## InGaZnO₄ (amorphous, quench rate = 3 K/ps), O atom (bonded to 1 In, 1 Ga and 1 Zn; to 2 In, 1 Ga and 1 Zn without the defect; 3.99 Å from the defect) at interstitial H (charge -1; as a hydroxyl; nearest metals Zn at 2.3 Å, Zn at 2.5 Å, In at 2.6 Å, In at 2.6 Å and Ga at 3.0 Å)
LAK on r2SCAN geometries results
remark: such values missed their lab check; a learned potential made the glass; it may ionize in a larger cell; metals trap two of the electrons, and in HSE06 such forms are almost never as stable as charge +1
¹⁷O quadrupolar coupling constant C_Q: 5.21 MHz

## amorphous oxide with a metal composition of In:Ga:Zn = 10:1:1, O atom (bonded to 3 In and 1 Zn; 3.05 Å from the defect) at an O vacancy holding one H (charge -1; as H on metal; the missing O was bonded to 3 In; nearest metals Ga at 1.6 Å, In at 2.1 Å, In at 2.1 Å, In at 2.2 Å and In at 3.9 Å)
HSE06 on r2SCAN geometries results
remark: such values missed their lab check; a learned potential made the glass; it may ionize in a larger cell; metals trap two of the electrons, and in HSE06 such forms are almost never as stable as charge +1
¹⁷O quadrupolar coupling constant C_Q: 2.34 MHz

## amorphous oxide with a metal composition of In:Ga:Zn = 2:1:3, O atom (bonded to 2 In and 1 Ga; 3.78 Å from the defect) at interstitial H (charge +1; as a hydroxyl; nearest metals Zn at 2.5 Å, In at 2.7 Å, In at 2.7 Å, In at 2.7 Å and Zn at 2.9 Å)
LAK on r2SCAN geometries results
remark: such values missed their lab check; a learned potential made the glass; includes a lasting rearrangement of the glass
¹⁷O quadrupolar coupling constant C_Q: 4.17 MHz

## amorphous oxide with a metal composition of In:Ga:Zn = 2:1:2, O atom (bonded to 1 In, 1 Ga and 2 Zn; 2.44 Å from the defect) at interstitial H (charge -1; as H on metal; nearest metals Ga at 1.7 Å, Ga at 1.8 Å, In at 2.7 Å, Zn at 3.0 Å and Ga at 3.3 Å)
r²SCAN results
remark: such values missed their lab check; a learned potential made the glass; usually not the lowest form at this charge
¹⁷O quadrupolar coupling constant C_Q: -2.43 MHz
asymmetry parameter η of the electric field gradient tensor: 0.67

## amorphous In-Ga-Zn oxide (In:Ga:Zn = 5:1:6), O atom (bonded to 1 In and 2 Zn; 2.65 Å from the defect) at an O vacancy (charge +2; the missing O was bonded to 2 In and 2 Zn; nearest metals In at 2.2 Å, Zn at 2.2 Å, Zn at 2.2 Å, In at 2.3 Å and Zn at 3.6 Å)
LAK on r2SCAN geometries results
remark: such values missed their lab check; a learned potential made the glass; includes a lasting rearrangement of the glass
¹⁷O quadrupolar coupling constant C_Q: 4.11 MHz

## amorphous oxide with a metal composition of In:Ga:Zn = 2:1:1, O atom (bonded to 2 Ga and 1 Zn; 2.90 Å from the defect) at an O vacancy (charge 0; the missing O was bonded to 2 In and 2 Zn; nearest metals Zn at 1.6 Å, Zn at 1.9 Å, In at 2.1 Å, In at 2.5 Å and Ga at 3.4 Å)
HSE06 on r2SCAN geometries results
remark: such values missed their lab check; a learned potential made the glass
¹⁷O quadrupolar coupling constant C_Q: 4.35 MHz

## amorphous In-Ga-Zn oxide (In:Ga:Zn = 1:1:2), O atom (bonded to 2 In and 1 Ga; 3.21 Å from the defect) at an O vacancy holding one H (charge -1; as H on metal; the missing O was bonded to 2 In and 2 Zn; nearest metals In at 1.7 Å, Zn at 1.9 Å, Zn at 2.0 Å, Zn at 2.6 Å and Zn at 3.3 Å)
LAK on r2SCAN geometries results
remark: such values missed their lab check; a learned potential made the glass; it may ionize in a larger cell; metals trap two of the electrons, and in HSE06 such forms are almost never as stable as charge +1; includes a lasting rearrangement of the glass
¹⁷O quadrupolar coupling constant C_Q: 2.94 MHz

## amorphous oxide with a metal composition of In:Ga:Zn = 3:1:2, O atom (bonded to 2 In and 2 Zn; 3.35 Å from the defect) at interstitial H (charge +1; as a hydroxyl; nearest metals Zn at 2.3 Å, Ga at 2.4 Å, Zn at 2.7 Å, In at 2.8 Å and Ga at 2.9 Å)
HSE06 on r2SCAN geometries results
remark: such values missed their lab check; a learned potential made the glass
¹⁷O quadrupolar coupling constant C_Q: -2.71 MHz

## amorphous Ga-Zn oxide (Ga:Zn = 2:1), O atom (bonded to 2 Ga and 1 Zn at 1.82 to 2.06 Å), defect-free, quenched sample 2
r2SCAN with semicore states results
remark: such values missed their lab check; a learned potential made the glass
¹⁷O quadrupolar coupling constant C_Q: 5.39 MHz

## amorphous In-Ga-Zn oxide (In:Ga:Zn = 2:2:1), O atom (bonded to 1 In and 2 Ga at 1.86 to 2.20 Å), defect-free, quenched sample 3
LAK on r2SCAN geometries results
remark: such values missed their lab check; a learned potential made the glass
¹⁷O quadrupolar coupling constant C_Q: 5.41 MHz

## amorphous In-Ga-Zn oxide (In:Ga:Zn = 1:2:1), O atom (bonded to 1 In and 2 Ga; 2.95 Å from the defect) at an O vacancy (charge 0; the missing O was bonded to 1 In, 1 Ga and 1 Zn; nearest metals Ga at 1.6 Å, Zn at 1.8 Å, In at 2.0 Å, Zn at 3.4 Å and Ga at 3.5 Å)
HSE06 on r2SCAN geometries results
remark: such values missed their lab check; a learned potential made the glass
¹⁷O quadrupolar coupling constant C_Q: 5.09 MHz

## amorphous oxide with a metal composition of In:Ga:Zn = 1:1:4, O atom (bonded to 1 In and 3 Zn; 3.97 Å from the defect) at an O vacancy holding one H (charge -1; as H on metal; the missing O was bonded to 1 In and 3 Zn; nearest metals Zn at 1.6 Å, Zn at 1.8 Å, In at 2.0 Å, Zn at 2.1 Å and Zn at 3.5 Å)
LAK on r2SCAN geometries results
remark: such values missed their lab check; a learned potential made the glass; it may ionize in a larger cell; metals trap two of the electrons, and in HSE06 such forms are almost never as stable as charge +1
¹⁷O quadrupolar coupling constant C_Q: -3.63 MHz

## amorphous oxide with a metal composition of In:Ga:Zn = 3:2:1, O atom (bonded to 1 In, 2 Ga and 1 Zn; 2.38 Å from the defect) at an O vacancy holding one H (charge -1; as H on metal; the missing O was bonded to 2 In and 2 Ga; nearest metals Ga at 2.0 Å, In at 2.1 Å, In at 2.2 Å, Ga at 2.2 Å and In at 3.5 Å)
r²SCAN results
remark: such values missed their lab check; a learned potential made the glass; metals trap two of the electrons, and in HSE06 such forms are almost never as stable as charge +1; the sign means little, as η is near 1
¹⁷O quadrupolar coupling constant C_Q: -2.31 MHz
asymmetry parameter η of the electric field gradient tensor: 0.94

## amorphous Ga-Zn oxide (Ga:Zn = 1:2), O atom (bonded to 3 Ga; 3.90 Å from the defect) at an O vacancy holding two H (charge +2; as one H on metal and a hydroxyl; the missing O was bonded to 1 Ga and 3 Zn; nearest metals Ga at 1.9 Å, Zn at 1.9 Å, Zn at 2.1 Å, Zn at 2.8 Å and Zn at 3.3 Å)
HSE06 on r2SCAN geometries results
remark: such values missed their lab check; a learned potential made the glass
¹⁷O quadrupolar coupling constant C_Q: 4.96 MHz

## amorphous In-Ga-Zn oxide (In:Ga:Zn = 2:3:1), O atom (bonded to 1 In and 2 Ga; 2.86 Å from the defect) at an O vacancy holding one H (charge -1; as H on metal; the missing O was bonded to 2 In, 1 Ga and 1 Zn; nearest metals In at 1.5 Å, In at 1.8 Å, In at 2.6 Å, In at 2.8 Å and Ga at 3.4 Å)
r²SCAN results
remark: such values missed their lab check; a learned potential made the glass; metals trap two of the electrons, and in HSE06 such forms are almost never as stable as charge +1
¹⁷O quadrupolar coupling constant C_Q: 4.60 MHz
asymmetry parameter η of the electric field gradient tensor: 0.37

## amorphous In-Ga-O with In:Ga = 1:1, O atom (bonded to 3 In; 3.32 Å from the defect) at an O vacancy (charge 0; the missing O was bonded to 1 In and 2 Ga; nearest metals Ga at 1.5 Å, Ga at 1.6 Å, In at 2.3 Å, In at 3.5 Å and Ga at 3.6 Å)
HSE06 on r2SCAN geometries results
remark: such values missed their lab check; a learned potential made the glass; includes a lasting rearrangement of the glass
¹⁷O quadrupolar coupling constant C_Q: 4.85 MHz

## amorphous In-Zn oxide (In:Zn = 1:3), O atom (bonded to 1 In and 3 Zn at 1.92 to 2.58 Å), defect-free, quenched sample 1
LAK on r2SCAN geometries results
remark: such values missed their lab check; a learned potential made the glass
¹⁷O quadrupolar coupling constant C_Q: 3.67 MHz

## amorphous In-Ga-O with In:Ga = 3:1, O atom (bonded to 3 In and 1 Ga; 2.97 Å from the defect) at interstitial H (charge -1; as a hydroxyl; nearest metals Ga at 2.4 Å, Ga at 2.5 Å, In at 2.7 Å, Ga at 2.8 Å and In at 3.0 Å)
LAK on r2SCAN geometries results
remark: such values missed their lab check; a learned potential made the glass; it may ionize in a larger cell; metals trap two of the electrons, and in HSE06 such forms are almost never as stable as charge +1; includes a lasting rearrangement of the glass
¹⁷O quadrupolar coupling constant C_Q: -2.59 MHz

## amorphous In-Zn-O with In:Zn = 1:5, O atom (bonded to 3 Zn at 1.89 to 1.93 Å), pristine, quenched model 1
LAK on r2SCAN geometries results
remark: such values missed their lab check; a learned potential made the glass
¹⁷O quadrupolar coupling constant C_Q: 2.81 MHz

## amorphous In-Ga-Zn oxide (In:Ga:Zn = 1:3:6), O atom (bonded to 2 Ga and 1 Zn at 1.79 to 2.08 Å), defect-free, quenched sample 2
LAK on r2SCAN geometries results
remark: such values missed their lab check; a learned potential made the glass
¹⁷O quadrupolar coupling constant C_Q: 4.74 MHz

## amorphous oxide with a metal composition of In:Ga:Zn = 3:1:1, O atom (bonded to 2 In, 1 Ga and 1 Zn; 3.53 Å from the defect) at interstitial H (charge -1; as a hydroxyl; nearest metals In at 2.5 Å, In at 2.6 Å, In at 2.7 Å, Zn at 2.8 Å and In at 2.8 Å)
LAK on r2SCAN geometries results
remark: such values missed their lab check; a learned potential made the glass; metals trap two of the electrons, and in HSE06 such forms are almost never as stable as charge +1; includes a lasting rearrangement of the glass
¹⁷O quadrupolar coupling constant C_Q: 2.21 MHz

## amorphous-phase In₂O₃, O atom (bonded to 4 In at 2.17 to 2.49 Å), pristine, quenched model 2
HSE06 on r2SCAN geometries results
remark: such values missed their lab check; a learned potential made the glass
¹⁷O quadrupolar coupling constant C_Q: 1.64 MHz

## amorphous-phase Ga₂O₃, O atom (bonded to 3 Ga; 2.64 Å from the defect) at interstitial H (charge +1; as a hydroxyl; nearest metals Ga at 2.4 Å, Ga at 2.4 Å, Ga at 2.7 Å, Ga at 2.7 Å and Ga at 2.7 Å)
HSE06 on r2SCAN geometries results
remark: such values missed their lab check; a learned potential made the glass
¹⁷O quadrupolar coupling constant C_Q: 5.00 MHz

## amorphous oxide with a metal composition of In:Ga:Zn = 4:1:1, O atom (bonded to 3 In at 2.06 to 2.09 Å) (the lower in coupling of 2 such), pristine, quenched model 1
r²SCAN results
remark: such values missed their lab check; a learned potential made the glass
¹⁷O quadrupolar coupling constant C_Q: 3.37 MHz
asymmetry parameter η of the electric field gradient tensor: 0.42

## amorphous In-Ga-O with In:Ga = 2:1, O atom (bonded to 2 In and 1 Ga at 1.86 to 2.12 Å) (the higher in coupling of 2 such), pristine, quenched model 2
LAK on r2SCAN geometries results
remark: such values missed their lab check; a learned potential made the glass
¹⁷O quadrupolar coupling constant C_Q: 4.85 MHz